{"compound": "reduced-density amorphous InGaZnO4 (ρ = 4.75 g cm⁻³)", "system": "In atom (neighbours O at 2.12, 2.17, 2.21, 2.28 and 2.39 Å; H at 1.95 Å; nearest metal Ga at 3.07 Å; 1.95 Å from the defect) at an O vacancy holding two H (charge +1; as two H on metals; the missing O was bonded to 1 In and 3 Zn; nearest metals Zn at 1.8 Å, In at 2.0 Å, Zn at 2.1 Å, Zn at 3.0 Å and Zn at 3.1 Å)", "method": "HSE06 on r2SCAN geometries", "remark": "a learned potential made the glass; the structure isn't a minimum in HSE06; this form is never the stable one in HSE06", "site-projected s spin magnetisation (PAW sphere) [electrons]": 0.007, "atomic p spin population (PAW sphere) [electrons]": 0.009, "net spin of d character in the atom's projector augmented-wave sphere [electrons]": 0.004}
{"compound": "amorphous SiO2 bearing 4.1 OH groups per square nanometer", "system": "C atom (in C4H11O2Si; bonded to 3 H and C) of the adsorbed product of the step O-Si(nPr)(OMe)2* + H2O → O-Si(nPr)(OH)(OMe)* + MeOH (earlier: Si(nPr)(OMe)3 binds at O-H and loses OMe as MeOH), surface concentration Γ = 0.69 nm⁻²", "method": "r2SCAN ΔSCF on r2SCAN+rVV10 geometries", "remark": "its lab check passed, but had no case like this; one small patch, and a learned potential made the glass; the surface is metastable, as it has a lower form; the product may have lower forms", "BE(C 1s) relative to E_vac of the surface prior to adsorption (single-line experimental calibration) [eV]": 289.78}
{"compound": "Me-amd adsorbed on Ru(0001)", "system": "Me-amd: N,N'-dimethylacetamidinate", "method": "rev-vdW-DF2", "smallest bond length between N of the adsorbate and Ru of the surface [angstrom]": 2.08, "largest C-N bond length inside the adsorbate [angstrom]": 1.47, "C-C bond length of the adsorbed species [angstrom]": 1.50}